C vacancy near the interface of SiO2 on 4H-SiC(11-20), interface 2, 3.8 Å deep in SiC (4H polytype), site with Si coordination number 4; HISS (remark: one site in one model; includes a wider rearrangement of the stack; the carrier is trapped on other atoms nearby; the same calculation in HSE06 missed its lab check); Hubbard U of the defect level, U_eff, with q = -1 as the middle charge state -0.44 eV
N_O in low-density a-InGaZnO4 (5.53 g/cm³), O site with Ga–O = 1.87 Å and In–O = 2.11, 2.24, 2.42 Å before defect formation; DD-PBE0 (remark: a learned potential made the glass; not checked against measurements, and a related check on crystals missed; a single hole may be bound too weakly; one site in one model; includes a lasting rearrangement of the glass); defect correlation energy U_eff -0.83 eV
single oxygen vacancy near the interface between (100)-oriented orthorhombic Hf0.5Zr0.5O2 and the amorphous SiO2 beneath it, interface 2, 5.7 Å deep in orthorhombic Hf0.5Zr0.5O2, 2 bonds to Hf and 1 to Zr; TASK (remark: one site in one model; the same calculation in HSE06 missed its lab check); Hubbard U of the defect level, U_eff, with q = -1 as the middle charge state -0.15 eV
peroxide state of self-trapped holes (charge +2) in amorphous In-Ga oxide with cation ratio In:Ga = 1:5, on atoms within a few Å of an O site at the VBM, initially bonded to Ga (1.81 Å), Ga (1.98 Å) and In (2.07 Å); HSE (remark: a learned potential made the glass; not checked against measurements, and a related check on crystals missed; a single hole may be bound too weakly; one site in one model); defect correlation energy U_eff -0.30 eV
interstitial H near the a-Al2O3/a-InGa3Zn2O8 interface, z = 3.0 Å into a-InGa3Zn2O8 (z = 0 at interface 2), nearest bonded atoms 1 O at q = +1, 1 Ga and 1 In at q = -1; HISS (remark: one site in one model; not converged with the cell's size; its depth differs with its charge; the same calculation in HSE06 missed its lab check); Hubbard U of the defect level, U_eff, with q = 0 as the middle charge state -6.85 eV
N_O in amorphous In-Zn oxide (In:Zn = 1:1), 4-fold O site, pre-defect In–O distances 2.10/2.14/2.17/2.18 Å; HSE (remark: a learned potential made the glass; not checked against measurements, and a related check on crystals missed; a single hole may be bound too weakly; one site in one model); defect correlation energy U_eff -0.99 eV
O vacancy in the vicinity of the a-In3GaZn2O8/a-Al2O3 interface, 1.1 Å from interface 1 in a-In3GaZn2O8, coordinated by 1 Ga, 1 In and 1 Zn; HISS (remark: one site in one model; includes a wider rearrangement of the stack; not converged with the cell's size; a lower structure may be missing; the same calculation in HSE06 missed its lab check); Hubbard U of the defect level, U_eff, with q = +1 as the middle charge state -0.55 eV
vacant O site near the boundary between non-crystalline SiO2 and non-crystalline InGaZnO4 (model 2), z = 0.5 Å into a-SiO2 (z = 0 at interface 2), bonding neighbors: 1 Si, 2 Zn; r²SCAN (remark: one site in one model; includes a wider rearrangement of the stack; not converged with the cell's size; the same calculation in HSE06 missed its lab check); Hubbard U of the defect level, U_eff, with q = +1 as the middle charge state -0.95 eV
N on O's site in amorphous Ga-Zn oxide (Ga:Zn = 1:2), at an O site originally bonded to Ga at 1.92 Å, Zn at 1.96 Å, Zn at 1.99 Å, Zn at 2.09 Å; HSE (remark: a learned potential made the glass; not checked against measurements, and a related check on crystals missed; a single hole may be bound too weakly; one site in one model); defect correlation energy U_eff -0.42 eV
interstitial O2 molecule in 2:1:3 amorphous In-Ga-Zn oxide (ratio In:Ga:Zn), cavity-adjacent site, triplet η¹-O2 on Zn when q = 0, r(Zn–O) = 2.15 Å, terminal O not metal-coordinated; HISS (remark: a learned potential made the glass; not checked against measurements, and a related check on crystals missed; one site in one model); defect correlation energy U_eff 0.93 eV
an N vacancy near the interface of Si3N4 on the polar faces of GaN, 1.5 Å into the amorphous Si3N4 from interface 1, the Ga face, (0001), of GaN against Si3N4, at a site bonded to 1 Ga + 2 Si; HSE (remark: one site in one model; the defect moves or rebonds away from this site; this method missed its lab check); Hubbard U of the defect level, U_eff, with q = 0 as the middle charge state -0.54 eV
O vacancy in the vicinity of the a-SiO2/a-Al2O3 interface, at a depth of 4.7 Å in amorphous SiO2 from interface 1, 2-fold coordinated by Si; TASK (remark: one site in one model; a lower state of another sort isn't counted; the same calculation in HSE06 missed its lab check); Hubbard U of the defect level, U_eff, with q = +1 as the middle charge state -2.50 eV
interstitial H near the interface of pseudomorphic Si0.5Ge0.5 on Si(001), 8.1 Å into Si0.5Ge0.5 from interface 1, bonded to 1 Ge + 1 Si at charge +1 and to 1 Si at charge -1; TASK (remark: one site in one model; the same calculation in HSE06 missed its lab check); Hubbard U of the defect level, U_eff, with q = 0 as the middle charge state -0.61 eV
an O vacancy near the interface of amorphous Al2O3 on amorphous InGaZnO4, 1.5 Å into the amorphous InGaZnO4 from interface 1, at a site bonded to 1 Ga + 2 In; HSE (remark: one site in one model; a nearby site is lower; a lower state of another sort isn't counted; the carrier is trapped on other atoms nearby; a lower structure may be missing; this method missed its lab check); Hubbard U of the defect level, U_eff, with q = +1 as the middle charge state -0.24 eV
one N atom replacing one O atom in amorphous In-Ga-Zn oxide (In:Ga:Zn atomic ratio 5:1:3), parent site O, CN = 3: Ga (1.79 Å), Zn (1.88 Å), In (2.10 Å); HISS (remark: a learned potential made the glass; not checked against measurements, and a related check on crystals missed; a single hole may be bound too weakly; one site in one model); defect correlation energy U_eff 0.34 eV
interstitial O2 molecule in 1:1:2 amorphous In-Ga-Zn oxide (ratio In:Ga:Zn), void-adjacent site where it sits as triplet O2 in charge state 0, neither O bonded to a metal; HSE06 (relaxed in HSE06) (remark: a learned potential made the glass; not checked against measurements, and a related check on crystals missed; one site in one model; includes a lasting rearrangement of the glass); defect correlation energy U_eff -0.31 eV
an interstitial O2 molecule in amorphous In-Ga-Zn oxide (In:Ga:Zn = 10:1:1), at a site beside a void where it rests at charge 0 as a triplet O2 molecule, with O bonded to Zn at 2.32 Å, and O bonded to no metal; HSE (remark: a learned potential made the glass; not checked against measurements, and a related check on crystals missed; one site in one model); defect correlation energy U_eff 0.36 eV
an N vacancy near the interface of SiO2 on the polar faces of GaN, 3.9 Å into the GaN from interface 1, the Ga face, (0001), of GaN against SiO2, at a site bonded to 4 Ga; HSE (remark: one site in one model; this method missed its lab check); Hubbard U of the defect level, U_eff, with q = +1 as the middle charge state 2.42 eV; Hubbard U of the defect level, U_eff, with q = 0 as the middle charge state 0.05 eV
one N atom replacing one O atom in amorphous In-Ga-Zn oxide (In:Ga:Zn atomic ratio 2:1:1), 4-fold O site, pre-defect In–O distances 2.10/2.17/2.19/2.38 Å; r²SCAN (remark: a learned potential made the glass; not checked against measurements, and a related check on crystals missed; a single hole may be bound too weakly; one site in one model; includes a lasting rearrangement of the glass); defect correlation energy U_eff 0.12 eV
N_O in amorphous Ga-Zn oxide (Ga:Zn = 5:1), Ga–O bond distances of 1.85, 1.85 and 1.89 Å at this oxygen site before the defect is introduced; HSE (remark: a learned potential made the glass; not checked against measurements, and a related check on crystals missed; a single hole may be bound too weakly; one site in one model); defect correlation energy U_eff -1.15 eV
interstitial H near the interface of monoclinic HfO2(001) on amorphous SiO2, 5.6 Å into the monoclinic HfO2 from interface 2, bonded to 1 O at charge +1, bonded to 3 Hf at charge -1; r²SCAN (remark: one site in one model; the H stays a proton, with its electrons on the stack's own atoms; its depth differs with its charge; the same calculation in HSE06 missed its lab check); Hubbard U of the defect level, U_eff, with q = 0 as the middle charge state -2.73 eV
V_N near the interface of coherently strained Al0.25Ga0.75N on GaN(0001), 4.2 Å into GaN from interface 1, Ga-face GaN (0001) / Al0.25Ga0.75N, 4-fold Ga coordination; HSE (remark: one site in one model; this method missed its lab check); Hubbard U of the defect level, U_eff, with q = +2 as the middle charge state -0.10 eV; Hubbard U of the defect level, U_eff, with q = +1 as the middle charge state 2.68 eV; Hubbard U of the defect level, U_eff, with q = 0 as the middle charge state 0.06 eV
interstitial O2 molecule in 4:2:3 amorphous In-Ga-Zn oxide (ratio In:Ga:Zn), void-adjacent site where it sits as triplet O2 in charge state 0, neither O bonded to a metal; HSE06 (relaxed in HSE06) (remark: a learned potential made the glass; not checked against measurements, and a related check on crystals missed; one site in one model); defect correlation energy U_eff 0.52 eV
interstitial H near the a-HfO2/a-InGa3Zn2O8 interface, z = 0.6 Å into a-InGa3Zn2O8 (z = 0 at interface 2), nearest bonded atoms 1 O at q = +1, 1 Ga and 1 Hf at q = -1; HSE (remark: one site in one model; this method missed its lab check); Hubbard U of the defect level, U_eff, with q = 0 as the middle charge state -4.50 eV